Computed values

Calculations on the TiN/Al0.67Sc0.33N/TiN stack in short circuit ((0001)-oriented wurtzite film, Ti-terminated (111) electrodes) (8 cation planes thick, ordered alloy with zigzag chains of the rarer cation, rock-salt TiN strained to fit the film, single domain, with 1/3 O added for each outermost cation at its top interface, polarized toward the top interface) with r2SCAN+rVV10 (remark: not checked against measurements; the electrode is strained by up to 5.6%) yield a shift of the top interface's electron barrier from the stoichiometric interface's of -0.20 eV.
With HSE06 ΔSCF on HSE06+D3(BJ) geometries, we obtain for an O atom (bonded to 1 O at 1.46 Å and 3 Hf at 2.09 to 2.29 Å; 1.5 Å from the defect's centre; 2.4 Å into the amorphous HfO2 from the interface) at an O dangling bond (backed by three Hf) (charge +1; 1.5 Å into the amorphous HfO2 from the interface) in a stack of a-HfO2/ML-MoS2 (remark: atoms' shifts narrowly missed their lab check; one small model of the interface; the defect has rebonded away from its first site) a core-level O 1s binding-energy shift (relative to the mean line inside the amorphous HfO2 without the defect) of 3.07 eV.
With HSE06, we obtain for Mg on Hf's site next to Sn on Hf's site in monoclinic HfO2 [P21/c] (charge -1, spin 1/2, about C1 symmetry, nucleus: O with 2 Hf at 1.98 to 2.01 Å and 1 Mg at 2.13 Å, 2.73 Å from the atom with the most spin) (remark: this charge is never the stable one) a principal ¹⁷O hyperfine value (smallest in size) of 0.53 MHz, a principal ¹⁷O hyperfine value (middle in size) of 0.68 MHz, a principal ¹⁷O hyperfine value (largest in size) of -16.4 MHz and a core-polarization part of the isotropic ¹⁷O hyperfine coupling of 4.53 MHz.
With rev-vdW-DF2, we obtain for an ordered monolayer of the thiol C11H24S (R-SH → RS* + H*, R = undecyl, H* on a surface anion) on bare rutile SnO2(110) (3.11 molecules per nm², 2 per cell) (remark: this kind of calculation missed its lab check; sensitive to the slab's thickness; such tilts were far too large) a mean tilt of the tails from the surface normal of 58.5 degrees.
Calculations on an O atom (bonded to C; accepting an H bond from O) of intact adsorbed CoCp(CO)2 on hydroxylated monoclinic ZrO2 (-111) facet with 4.5 μ-OH groups per nm² (coverage 0.75 per nm²) with PBEsol ΔSCF on r2SCAN+rVV10 geometries (remark: its lab check passed, but had no case like this) yield a core-level O 1s binding energy (from the vacuum level of the adsorbate-free surface, calibrated to one measured line) of 538.63 eV and a core-level O 1s binding-energy shift (relative to the substrate's own line) of 3.80 eV.
Calculations on gaseous MoCl4(OEt) (name: tetrachloro(ethoxo)molybdenum) with G0W0@ωB97X-D3(BJ)//ωB97X-D3(BJ) (remark: not checked against measurements) yield a binding energy of occupied level 1 (counted from the highest, with levels of like energy grouped) of 9.2 eV, a binding energy of occupied level 2 (counted from the highest, with levels of like energy grouped) of 10.5 eV, a binding energy of occupied level 3 (counted from the highest, with levels of like energy grouped) of 10.9 eV, a binding energy of occupied level 4 (counted from the highest, with levels of like energy grouped) of 11.1 eV, a binding energy of occupied level 5 (counted from the highest, with levels of like energy grouped) of 11.3 eV and a binding energy of occupied level 6 (counted from the highest, with levels of like energy grouped) of 11.4 eV.
Calculations on the As vacancy at the Ga core of the Frank partial of vacancy type in GaAs (gallium monoarsenide) [No. 216] (Burgers vector 1/3⟨111⟩, line along ⟨110⟩, fault plane (111), lowest core structure found, one defect per 16.0 Å of line) with dielectric-dependent r2SCAN hybrid on r2SCAN geometries (remark: the same calculation in r2SCAN missed its lab check in Si; includes the potential of a charged line, which depends on the cell; may include the metastable core's own relaxation) yield a binding energy to the dislocation (positive if they attract, Fermi level at mid-gap, charge -1 at the core and +1 in the bulk) of 2.15 eV.
Calculations on tungsten growth via WCl5(gas) + 5/6 (CH3)3CNH2(gas) → W(solid) + 5/6 CH3CCH(gas) + 5/6 HCN(gas) + 5 HCl(gas) with RPBE//rev-vdW-DF2 (remark: this method missed its lab check, putting depositions too far uphill) yield an electronic reaction energy of 4.57 eV, a reaction free energy with each gas at 1 bar (200 °C) of 0.66 eV, a reaction free energy with each gas at 1 bar (300 °C) of -0.02 eV and a reaction free energy with each gas at 1 bar (400 °C) of -0.70 eV.
Calculations on Mn at the Ir(111)/TaN(0001) coincidence interface with N-terminated WC-type TaN (one solute atom per 1.02 nm², matched at 16:13 surface cells, rotated by 13.9°, TaN strained by 2.7% and 2.7%) with RPBE (remark: the same calculation in r2SCAN missed its lab check; an idealized interface, with no sites tried inside the TaN; the fracture surfaces are metastable) yield a Rice-Wang change in the work of separation per solute atom (negative if embrittling) (solute on the TaN fracture surface) of 0.39 eV.
Calculations on RuOF4* → RuOF3* + F* on Ru(0001) already carrying 4.9 × 10¹⁴ C2H5/cm² (1.02 nm² cell) with r2SCAN+rVV10//rev-vdW-DF2 (remark: the same calculation in rev-vdW-DF2 missed its lab check on clean surfaces' barriers; the layer has a lower arrangement that the search missed; the layer rearranges into a higher form than its reference, and a lower one may exist; the search may have missed a lower arrangement of the layer; the barrier may be far too high, as the top wasn't joined to the reactant; no saddle, as the path falls straight to the products) yield an energy of the proposed path's top above the adsorbed reactant of 0.58 eV.
Calculations on the etch step (*GeCl)(*Si)2SiCl + HCl(g) → (*GeCl)(*Si)SiCl2 + *SiH (HCl breaking the Si-Si back bond) on Si0.5Ge0.5(100)-(2×1), with one Cl on each dimer atom (at the Si that starts bonded to Cl at 2.05, Si at 2.34, Si at 2.36 and Ge at 2.47 Å, whose 2.36 Å bond breaks, 1.22 nm² cell) with HSE06-D3(BJ)//r2SCAN+rVV10 (remark: its k-points omit Γ, so the gap may be too wide; one random arrangement of the alloy) yield a calculated gap of the thin slab with its surface states (before the step) of 1.89 eV, a highest occupied level of the slab (before the step, relative to vacuum) of -6.60 eV, a lowest unoccupied level of the slab (before the step, relative to vacuum) of -4.71 eV, a calculated gap of the thin slab with its surface states (at the transition state) of 1.91 eV and a calculated gap of the thin slab with its surface states (with the products adsorbed) of 2.03 eV.
With r2SCAN ΔSCF, we obtain for a Zn atom (neighbours O at 1.98, 2.00 and 2.02 Å; H at 1.62 Å; nearest metal Zn at 2.80 Å; 1.62 Å from the defect) at an O vacancy holding two H (charge 0; as two H on metals; the missing O was bonded to 1 In and 3 Zn; nearest metals Zn at 1.8 Å, In at 1.8 Å, Zn at 2.2 Å, Zn at 2.7 Å and In at 3.2 Å) in a-In-Zn-O (cation ratio In:Zn = 1:2) (remark: not checked against measurements; a learned potential made the glass) a core-level Zn 2p binding-energy shift (relative to its element's mean in the defect-free film) of 0.14 eV.
With r2SCAN on r2SCAN+rVV10 geometries, we obtain for 2H-MoS2 (P63/mmc) with F on 1% of the S sites (3.7×10²⁰ cm⁻³) (bulk layered crystal, periodic array of neutral dopants, at the undoped r2SCAN+rVV10 lattice, site symmetry m, no spin-orbit coupling) (remark: not checked against measurements; another form is close in energy, and other methods may prefer it) an energy of the conduction valley at K relative to the band edge (undoped host) of 0.065 eV and a change on doping in the energy of the conduction valley at K relative to the band edge of -0.016 eV.
With TASK on r2SCAN geometries, we obtain for ZnO (P63mc) with Ta on 1.39% of the Zn sites (5.9×10²⁰ cm⁻³) (periodic array of neutral dopants, at the undoped r2SCAN lattice, site symmetry 3m, no spin-orbit coupling) (remark: not checked against measurements; another form is close in energy, and other methods may prefer it) a shift on doping of the lowest level into which the conduction band edge splits of -0.833 eV, a spectral weight of the lowest level into which the conduction band edge splits of 29 %, a shift on doping of the second-lowest level into which the conduction band edge splits of 0.359 eV and a spectral weight of the second-lowest level into which the conduction band edge splits of 66 %.
Calculations on Ag replacing As in As2Se3 (diarsenic triselenide) [No. 12] (on the 4i site with 6 Se neighbours at a mean 2.68 Å) with r2SCAN+rVV10 (remark: this charge state isn't settled) yield a distance from the Ag atom to its nearest neighbour, Se (charge 0) of 2.65 Å and a displacement of the Ag atom from the lattice site (charge 0) of 0.10 Å.
Calculations on cleavage on the (110) plane of SrF2 [Fm-3m] (fluorite-type structure, with a stepped cut in a cell of 4.09 × 11.58 Å) with PBEsol on rescaled r2SCAN geometries (remark: not checked against measurements) yield a relaxed work of separation (both faces together, for the lowest structure found in r2SCAN) of 1.039 J/m².